{"compound": "Li3H3O2", "space_group": "P21/m", "method": "r2SCAN+D4", "electron density-of-states effective mass [m_0]": 0.84, "closest approach in energy of the next band to the lowest conduction band in the vicinity of the CBM [eV]": 1.24, "electron effective mass in the lightest direction [m_0]": 0.64, "largest principal value of the conduction-band effective mass tensor [m_0]": 1.03, "interband spacing to the next-higher band at the electron band edge [eV]": 1.67, "hole density-of-states effective mass [m_0]": 8.32}
{"compound": "SnGeO3", "space_group": "P-31m", "method": "r2SCAN meta-GGA", "electron density-of-states effective mass [m_0]": 0.77, "electron effective mass in the lightest direction [m_0]": 0.60, "largest principal value of the conduction-band effective mass tensor [m_0]": 0.65, "interband spacing to the next-higher band at the electron band edge [eV]": 2.01, "hole density-of-states effective mass [m_0]": 2.06, "hole effective mass in the lightest direction [m_0]": 1.25}